SiHF₂/Ru(0001); rev-vdW-DF2; shortest bond from adsorbate Si to surface Ru: 2.37 Å; shortest bond from adsorbate H to surface Ru: 1.68 Å; longest F-Si bond length within the adsorbate: 1.62 Å; Si-H bond length within the adsorbate: 1.88 Å